Computed values

formula & space group & case & method & remark & result \\
\hline
α-cristobalite SiO$_{2}$(101) surface with 4.9 single silanol groups per nm² & - & band of the bend of SH bonded to Hf (mixed with the bend of OH bonded to Hf and Si; one mode per cell) at the reacting site after the step O-Hf(OMe)3* + H2S → O-Hf(OMe)2(SH)* + MeOH (earlier: Hf(OMe)4 monomer binds at O-H and loses OMe as MeOH), simulation cell of 1.6 nm² & r²SCAN+rVV10 & the product may have lower forms; less sure, as it couples to atoms that were held & fraction of the band's vibrational character from the assigned motion 47 % \\
Si$_{3}$N$_{4}$ on (111) silicon & - & Si atom (bonded to 3 N at 1.65 to 1.67 Å; 2.2 Å from the defect's centre; 2.7 Å into the amorphous Si3N4 from the interface) at an N vacancy (charge +1; 2.2 Å into the amorphous Si3N4 from the interface) in a stack & HSE06 ΔSCF & atoms' shifts narrowly missed their lab check; one small model of the interface; the frozen core made Si's shifts 12% too large in test molecules & Si 2p binding energy shift with respect to the same atom without the defect 1.09 eV \\
tetragonal rutile SnO$_{2}$ & - & Ca on the Sn site, charge +1, spin 3/2, about Cs symmetry, nucleus: Sn with 6 O at 1.99 to 2.15 Å, 2.15 Å from the atom with the most spin & DFT-HSE06 & the ground state is unsure; the isotropic part lacks core polarization & isotropic component of the tin-119 hyperfine tensor 43.8 MHz; ¹¹⁹Sn dipolar hyperfine coupling T (A∥ = a$_{iso}$ + 2T) 1.56 MHz \\
hydroxylated monoclinic HfO2(-111), with 2.3 terminal OH and 2.3 bridging OH per nm² & - & reaction O-H* + CoCp(CO)2 → O-Co(CO)2* + CpH (first ligand exchange), 1.31 nm² cell & r²SCAN+rVV10 & this method missed its lab check on barriers; a spin crossing wasn't calculated; the barrier may be largely the molecule's release from another site & max(E$_{j}$ − E$_{i}$) over all states i and later states j of the reaction path, including the desorbed state 1.71 eV \\
shorted MIM capacitor with a wurtzite Al$_{0.75}$Sc$_{0.25}$N(0001) dielectric and V(110) electrodes & - & 8 cation planes thick, ordered alloy with zigzag chains of the minority cation, bcc V strained to the film, single domain & LDA on r²SCAN+rVV10 geometries & the same calculation in r2SCAN+rVV10 missed its lab check; the electrode is strained by up to 5.3%; an interface reacted; includes any change in the interface's bonding & n-type SBH difference between polarization states (away from minus toward the electrode) -0.50 eV \\
a-In–Ga–Zn–O with cation ratio In:Ga:Zn = 1:4:1 & - & O atom (bonded to 1 In and 2 Ga; 2.83 Å from the defect) (the lower in coupling of 2 such) at interstitial H (charge -1; as H on metal; nearest metals Ga at 1.6 Å, Zn at 2.7 Å, Ga at 3.1 Å, Ga at 3.2 Å and Zn at 3.3 Å) & LAK on r²SCAN geometries & such values missed their lab check; a learned potential made the glass; usually not the lowest form at this charge & oxygen-17 quadrupolar coupling C_Q 2.71 MHz \\
surface reaction between (MeCp)* and O* forming cyclo[C(CH$_{2}$)CHCHCHCH]* + OH* on Rh (100) & - & - & harmonic transition-state theory on r²SCAN+rVV10//rev-vdW-DF2 & the same calculation in rev-vdW-DF2 missed its lab check on barriers & log10 of the forward rate constant in s⁻¹ at 200 °C, per site at unit coverages 4.7; log10 of the forward rate constant in s⁻¹ at 300 °C, per site at unit coverages 5.9; log10 of the forward rate constant in s⁻¹ at 400 °C, per site at unit coverages 6.8; log10(k$_{rev}$/s⁻¹) at 300 °C, per site at unit coverages 3.4 \\
Ce-alloyed polar Pca2₁ ZrO$_{2}$ with Ce on 6.25% of cation sites & - & (001) thin film, in-plane biaxial strain +3%, one Zr$_{30}$Ce$_{2}$O$_{64}$ quasirandom supercell, homogeneous ferroelectric switching with the path passing through the tetragonal polymorph & r²SCAN+rVV10 & not checked against measurements; the tetragonal structure is no minimum here, so the path may pass by others & energy difference between the reversed and initial states at fixed dopant positions 2.7 meV per formula unit; P$_{sp}$ (half the switching charge along c) 37.8 μC/cm² \\
vapor-phase conversion of RhH(PF$_{3}$)$_{3}$ into RhH(SiH$_{3}$)$_{2}$(PF$_{3}$)$_{3}$ via Si$_{2}$H$_{6}$ oxidative addition & - & - & ωB97M-V//ωB97X-D3(BJ) & this method missed its lab check on transition metals' reaction enthalpies & 298 K reaction enthalpy -139.2 kJ mol⁻¹; Gibbs free energy change for the reaction at 100 °C and 1 bar -67.6 kJ mol⁻¹; Gibbs free energy change for the reaction at 200 °C and 1 bar -48.1 kJ mol⁻¹; Gibbs free energy change for the reaction at 300 °C and 1 bar -28.8 kJ mol⁻¹; Gibbs free energy change for the reaction at 400 °C and 1 bar -9.6 kJ mol⁻¹ \\
HfZrO$_{4}$ & Pc, #7 & complex formed by F on the O site and Sc on the Hf site, polar orthorhombic phase, Hf and Zr in alternate (001) planes, charge +1, spin 1/2, on the O site with 2 Hf and 1 Zr at a mean 2.11 Å, about C1 symmetry, nucleus: O with 2 Zr at 2.06 to 2.15 Å and 1 Hf at 2.13 Å, 2.68 Å from the atom with the most spin & DD-PBE0 on HSE06 geometries & a lower, rearranged state exists & ¹⁷O A$_{iso}$ -5.26 MHz; electron–nuclear dipolar coupling constant T for ¹⁷O (A∥ = A$_{iso}$ + 2T) -7.26 MHz; nuclear quadrupole coupling constant of ¹⁷O 0.87 MHz; N↑ − N↓ in the atom's Voronoi cell 0.041 electrons \\
the reaction H2* → 2 H* on Si-terminated PtSi(011) (axes b < a < c) precovered with 5.1 CH3 per nm² & - & 1.58 nm² cell & harmonic transition-state theory on r²SCAN+rVV10//rev-vdW-DF2 & the same calculation in rev-vdW-DF2 missed its lab check on clean surfaces' barriers & log10 of the forward rate coefficient in s⁻¹ at 200 °C 3.0; log10 of the forward rate coefficient in s⁻¹ at 300 °C 4.1; log10 of the forward rate coefficient in s⁻¹ at 400 °C 4.9; log10(k$_{rev}$/s⁻¹) at 300 °C, per site at unit coverages 7.5; log10 of the reactive sticking probability at 300 °C, assuming no blocking by the layer -7.7 \\
6-cation-layer free-standing (10$\bar{1}$0) slab of hexagonal wurtzite GaN (P63mc) & - & 2×1 cell with bare faces: 1 Y substituted for Ga, 33 Å² cell, dopants in the central layers & r²SCAN+rVV10 & not checked against measurements & solution energy (taking up rock-salt YN and giving off wurtzite GaN) 1.484 eV per Y; magnitude of the doping-induced change in the vacuum-level step 0.20 eV \\